First-principles data

DFT-r2SCAN run on Ga2Al2N2AsP (P2) finished: volume per atom = 16 Å³/atom
DFT-PBEsol run on Na2NiO2 (P-3m1), neutral Na on the Ni site, 35-atom cell finished: mean radial displacement of the defect's first coordination shell (positive outward) = 0.230 Å, maximum host-atom displacement = 0.233 Å
DFT-PBE run on AlBP2 (Pm), Si substituting for P (site 2 of 6), 1 in 12 finished: unit-cell parameter a = 6.189 Å, lattice constant b = 3.509 Å, cell parameter along the c axis = 8.917 Å, doped-site bond distance d_avg, averaged over the 4 nearest neighbours = 2.241 Å, volumetric strain based on volume per atom = 0.171 %
DFT-PBE run on cubic ZIS (Fd-3m) finished: calculated E_g = 1.1 eV [experiment: band gap = 2.4 eV (spinel, 80 K, photoluminescence and resonant Raman)]
DFT-PBE run on zincblende cadmium selenide, Cu-for-Cd substitution, 1 in 16 (remark: doubtful) finished: total spin magnetic moment of the cell = 0.994 Bohr magnetons
revTPSS run on MgGaAlO4 (Imma), Bi-for-Mg substitution, 1 in 4 (remark: doubtful: it includes the strain energy of another functional's geometry) finished: substitution energy = 7.2 eV
DFT (LDA) run on 2H-tungsten disulfide, 2D sheet, 1 layer finished: cleavage energy = 0.3 J m⁻²
SevenNet-l3i5 (machine-learned potential) run on MgScAlO4 (R3m) finished: formation energy = -3.1 eV atom⁻¹
DFT-PBE run on rocksalt lead telluride (Fm-3m) finished: longitudinal wave speed c_L in a polycrystal = 3.009 km s⁻¹, transverse wave speed c_T in a polycrystalline solid = 1.748 km s⁻¹, θ_D^el = 176.0 K [experiment: longitudinal speed of sound = 2900 m/s (NaCl type), transverse speed of sound = 1600 m/s (NaCl type), Debye temperature = 125 K (cubic, single crystal)]
DFT-PBE run on ordered Sc0.5Al0.5N (P4/mmm) finished: volume per atom = 10 Å³/atom
DFT-PBE run on KLuS2 (R-3m), Sr substituting for K, 14.3% Sr finished: unit-cell parameter a = 3.972 Å, cell parameter along the c axis = 21.62 Å, doped-site bond distance d_avg, averaged over the 6 nearest neighbours = 3.069 Å, volumetric strain based on volume per atom = -2.200 %
MACE-MPA-0 (machine-learned potential) run on MgLuLi2 (Fm-3m), (110) surface, 5.0 Å film finished: γ_surf = 0.7 J m⁻²
PBE+D3(BJ) run on Te6O11Br2 (Cmcm), neutral O self-interstitial, 38-atom cell finished: maximum host-atom displacement = 0.156 Å
MS2 run on Ca2Be4As3P (P1), Se substituting for As (site 2 of 3), 1 in 15 (remark: doubtful: it includes the strain energy of another functional's geometry) finished: substitution energy = 0.0 eV
DFT-PBE run on WRuSi (P31m), As-for-Si substitution (3-fold site), 1 in 9 (remark: doubtful: it includes the strain energy of another functional's geometry) finished: substitution energy = 1.0 eV
revPBE+D3(BJ) run on Al3P2As (Imm2), (100)-oriented surface, 5.8 Å film (remark: doubtful: it includes the strain energy of another functional's geometry) finished: γ_surf = 1.3 J m⁻²